Simulation summary

Formula  Symmetry  Case  Theory  Remark  γ_surf [J/m²]
(100)-oriented half-Heusler TiNiSi surface  -  ISPIN = 1  r²SCAN  -  2.54
(0001)-oriented Mg₂Hg surface  P6₂22  -  r²SCAN  -  0.49
HfRhBi  P63mc  (10-12) surface  r²SCAN+rVV10  -  1.02
(101̄)-oriented Ca₂ZnAs₂ surface  Pm  -  r²SCAN  may be polar  0.88